Calculated properties

Calculations on BaMoP2O8 (C2/m) (-1% biaxial strain in the (001) plane) with PBEsol yield a magnetic moment of 0.17 μB per atom.

With PBEsol, we obtain for a 2D sheet of CrPS4 (-0.5% biaxial strain in its plane) a largest spin moment on one atom of 2.601 μB, an energy relative to the unstrained cell of 0.536 meV/atom and a mean in-plane stress, positive in tension of -0.370 N/m.

With PBE, we obtain for Nb3SnC2Ge2 (P3m1, no. 156) a density of states within about 0.2 eV of the Fermi level of 0.746 states/eV per atom.

With PBE, we obtain for ordered In0.75Ga0.25S (I-42m, no. 121) (remark: doubtful: the gap is so narrow that the bands may be inverted) a hole mass (harmonic mean over directions) of 0.593 m_e.

With PBE, we obtain for ordered Hf0.5Ti0.5O2 (P-421m, no. 113) (-1% uniaxial strain along [100]) (remark: doubtful) an electron effective mass of 3.59 electron masses.

With MACE-MPA-0 (machine-learned potential), we obtain for ordered Hf0.5Zr0.5O2 (R-3m, no. 166) a formation energy of -3.55 eV per atom.

With PW91, we obtain for NbLaBa2O6 (C2/m, no. 12) (-3.6% biaxial strain in the (001) plane) a hole mass (harmonic mean over directions) of 2.090 m_e.

With PBE, we obtain for MgCdZn2Se4 (Amm2) a hole mass (harmonic mean over directions) of 0.368 m_e.